DFT results

At the r²SCAN+rVV10 level, Ag2Hg4Cd2In2TeS9 [#5] shows a V/N of 25.7 Å3/atom.